First-principles data

a free-standing (001) film of 6 cation layers cut from monoclinic (P21/c) Hf0.5Zr0.5O2, Hf and Zr in alternate planes, 2×1 cell, bare, doped with 1 Be for Hf and 1 O vacancy per 53 Å² cell, dopants in the second cation layer at the face with the lower vacuum level before doping by r2SCAN+rVV10 (remark: this method missed its lab check) => Be segregation energy relative to the film center, negative when favorable -0.650 eV per Be
a free-standing (001) film of 6 cation layers cut from polar orthorhombic (Pca21) HfO2, polar axis c, 1×2 cell, with 2 × (OH⁻ added on the positive face and H⁺ added on the negative face), doped with 1 Be for Hf and 1 O vacancy per 52 Å² cell, dopants in the outermost cation layer at the polarization's negative face by r2SCAN+rVV10 (remark: this method missed its lab check; includes a lasting rearrangement of the host; includes a rearrangement of a face with the dopants in the middle) => Be segregation energy relative to the film center, negative when favorable -1.411 eV per Be